Q: What does HSE give for a Si atom (bonded to 4 O at 1.58 to 1.68 Å; 2.8 Å from the defect's centre; 1.5 Å into the amorphous SiO2 from the SiO2/HfO2 interface nearest the channel's upper face) at an O vacancy (charge +2; 0.6 Å into the amorphous SiO2 from the SiO2/HfO2 interface nearest the channel's upper face) in a stack of HfO2/SiO2 on Si(110) (remark: one small model of the interface; includes a wider rearrangement of the stack)?
A: The intrinsic-atomic-orbital (IAO) charge of Si (ground state) is 1.78 e.

Task: estimate the HSE result for a Si atom (bonded to 2 Si at 2.29 to 2.30 Å and 1 Ge at 2.38 Å; 0.0 Å from the defect's centre; 0.9 Å into the Si0.5Ge0.5 from the interface) at a Si dangling bond (backed by two Si and one Ge, a centre of the Pb family) (charge 0; spin moment 1 μB; 0.9 Å into the Si0.5Ge0.5 from the interface) in a stack of film of SiO2 on (001) Si0.5Ge0.5 fully strained to Si (remark: one small model of the interface; the alloy is an ordered stand-in).
Answer: intrinsic-atomic-orbital (IAO) charge of Si (ground state) -0.06 e

Task: estimate the HSE result for a Si atom (bonded to 3 C at 1.87 to 1.98 Å; 1.9 Å from the defect's centre; 3.1 Å into the 4H-SiC from the interface at the Si face (0001) of 4H-SiC) at a C vacancy (charge 0; 1.3 Å into the 4H-SiC from the interface at the Si face (0001) of 4H-SiC) in a stack of 4H-SiC slab with SiO2-covered polar surfaces (remark: one small model of the interface; atoms move off their sites).
Answer: intrinsic-atomic-orbital (IAO) charge of Si (ground state) 0.70 e